At the hybrid DFT (HSE06) level, a defect pair of a hydrogen interstitial and substitutional lanthanum on the zirconium site in monoclinic zirconium dioxide (space group P21/c, #14) (charge -1, spin 1/2, about C1 symmetry, nucleus: Zr with 7 O at 2.06 to 2.28 Å, 3.58 Å from the atom with the most spin) (remark: hardly checked against measurements for such a metal; this charge is never the stable one; the orbital term is left out, and may be large; the isotropic part lacks core polarization) shows a ⁹¹Zr anisotropic hyperfine coupling constant b (A∥ = a + 2b) of 0.66 MHz.
At the DD-PBE0 on HSE06 geometries level, F on O's site next to W on Hf's site in HfZrO4 (space group Pc) (polar orthorhombic phase, Hf and Zr in alternate (001) planes, charge -1, spin 1, on the O site with 2 Hf and 1 Zr at a mean 2.11 Å, about C1 symmetry, nucleus: Zr with 7 O at 2.04 to 2.28 Å, 3.39 Å from the atom with the most spin) (remark: hardly checked against measurements for such a metal; the isotropic part lacks core polarization) shows a ⁹¹Zr anisotropic hyperfine coupling constant b (A∥ = a + 2b) of 0.50 MHz.